Calculated properties

With HSE, we obtain for the H(i)–N(O) pair in beta-Ga2O3 (space group C2/m, #12) (charge +1, spin 1/2, on the O site with 3 Ga at a mean 1.87 Å, about C1 symmetry, nucleus: Ga with 5 O at 1.95 to 2.11 Å and 1 N at 1.96 Å, 1.96 Å from the atom with the most spin) (remark: this charge is never the stable one; the sign means little, as η is near 1) a quadrupole coupling eQVzz/h of ⁶⁹Ga of -21.5 MHz and a field-gradient asymmetry η of 0.90.
With DD-PBE0 on HSE06 geometries, we obtain for interstitial N in wurtzite GaN (space group P63mc) (charge 0, spin 1/2, about Cs symmetry, nucleus: Ga with 4 N at 1.92 to 1.95 Å, 4.56 Å from the atom with the most spin, mean of 2 alike) a quadrupole coupling eQVzz/h of ⁶⁹Ga of 5.17 MHz and a net spin on the atom (in its Voronoi cell) of 0.002 electrons.
Calculations on a Li(Zn) center in InGaZnO4 (space group P2/m, #10) (Ga and Zn ordered in rows, charge +1, spin 1, about C1 symmetry, nucleus: Ga with 4 O at 1.84 to 1.87 Å, 2.66 Å from the atom with the most spin) with DD-PBE0 on HSE06 geometries yield a quadrupole coupling eQVzz/h of ⁶⁹Ga of 8.29 MHz and a net spin on the atom (in its Voronoi cell) of -0.004 electrons.